Ti2TaRu3 (0 1 0) [Cmmm, no. 65], 13.0 Å film
functional: WC
density of states within about 0.2 eV of the Fermi level: 0.632 states/eV per atom

Ca2O2Cl3 (0 1 0) [C2/m, no. 12], 4.0 Å film
functional: GGA-PBEsol
density of states within about 0.2 eV of the Fermi level: 0.780 states/eV per atom

L12 NbRu3 (3 1 1), 4.6 Å film
functional: r²SCAN
density of states within about 0.2 eV of the Fermi level: 1.198 states/eV per atom

BaCa2Mg (1 1 0) [P4mm, no. 99], 11.6 Å film
functional: r²SCAN+SOC
remark: doubtful
density of states within about 0.2 eV of the Fermi level: 1.278 states/eV per atom

CoAlGe (1 0 0) [P4/nmm, no. 129], 9.7 Å film
functional: optB86b-vdW
density of states within about 0.2 eV of the Fermi level: 0.557 states/eV per atom
largest spin moment on one atom: 0.000 μB

Au5Ag4 (1 0 0) [I4/mmm, no. 139], 8.6 Å film
functional: r²SCAN
density of states within about 0.2 eV of the Fermi level: 0.286 states/eV per atom

PbTe3 (1 0 0) [P4/nmm, no. 129], 6.7 Å film
functional: HSE12
remark: doubtful
density of states within about 0.2 eV of the Fermi level: 0.215 states/eV per atom

Cu2MoBr6 [R-3, no. 148]
functional: PBEsol+SOC
density of states within about 0.2 eV of the Fermi level: 0.495 states/eV per atom
largest spin moment on one atom: 1.794 μB
largest orbital moment on one atom, in size: 0.061 μB

LaIrGe [P63/mmc], (11-20) surface, 6.4 Å film
functional: HSE06
density of states within about 0.2 eV of the Fermi level: 0.836 states/eV per atom

CuPd6AuSn4 (10-10) [P-3m1, no. 164], 11.7 Å film
functional: HSE06
density of states within about 0.2 eV of the Fermi level: 0.318 states/eV per atom

BaPd2GeAs [I4/mmm, no. 139]
functional: r²SCAN
remark: doubtful
density of states within about 0.2 eV of the Fermi level: 0.352 states/eV per atom

Fe3Ir (1 0 0) [Pmmn, no. 59], 4.0 Å film
functional: MS-PBEl
density of states within about 0.2 eV of the Fermi level: 1.244 states/eV per atom
spin polarisation near the Fermi level: -32.53 %
largest spin moment on one atom: 2.944 μB

Pd2ZnIn2 (1 0 0) [P4/mbm, no. 127], 10.3 Å film
functional: rev-vdW-DF2
density of states within about 0.2 eV of the Fermi level: 0.442 states/eV per atom

SrCaZn2Si2 [P-3m1]
functional: LDA
density of states within about 0.2 eV of the Fermi level: 0.248 states/eV per atom

LaRhSb2, (100)-oriented film, about 13 Å thick (on the ordered crystal's own axes), with Lu for the outermost La
functional: r²SCAN
density of states within about 0.2 eV of the Fermi level: 0.668 states/eV per atom

Nb5S4 [I4/m], (101) surface, 12.5 Å film
functional: HSE06
density of states within about 0.2 eV of the Fermi level: 0.376 states/eV per atom